Calculated properties

With optB88-vdW//rev-vdW-DF2, we obtain for the reaction MoO2Cl2* → MoOCl2* + O* on Mo(321) precovered with 7.2 CO per nm² (1.11 nm² cell) (remark: the same calculation in rev-vdW-DF2 missed its lab check on clean surfaces' barriers; the layer rearranges into a higher form than its reference, and a lower one may exist; it may split as it lands) an activation barrier from the adsorbed reactant of 0.48 eV.